DFT results

Calculations on CrAsTe$_4$ (P2/m) with r2SCAN+rVV10 yield a universal anisotropy index of 1.9.